Computed values

Task: estimate the r²SCAN result for a (11-20)-oriented surface of SnHfO3 in R3m.
Answer: E_vac − E_VBM 4.9 eV

Q: What does r2SCAN+rVV10 give for a (11-20)-oriented surface of Fe4Ti3SiTe2 in P3m1 (no spin)?
A: The E_vac − E_VBM is 4.1 eV.

Q: What does r²SCAN give for a (112)-oriented surface of Ba3BO4F in I4/mcm?
A: The E_vac − E_VBM is 4.3 eV.

Q: What does r²SCAN give for a (10-10)-oriented surface of Be5CdSe6 in P31m?
A: The E_vac − E_VBM is 6.4 eV.

Q: What does r²SCAN give for a (100)-oriented surface of LuErH2O2 in P-4m2 (remark: 4f levels left out)?
A: The E_vac − E_VBM is 5.2 eV.

Q: What does r2SCAN+rVV10 give for a (0001)-oriented surface of Zn2LiKAs2 in P-3m1?
A: The E_vac − E_VBM is 3.8 eV.

Task: estimate the r2SCAN+rVV10 result for a (001)-oriented surface of nitrosyl fluoroborate ((NO)(BF4)) in Pnma.
Answer: E_vac − E_VBM 9.6 eV

Task: estimate the r²SCAN result for a (001)-oriented surface of Ti2CdO5 in Cmcm.
Answer: E_vac − E_VBM 6.7 eV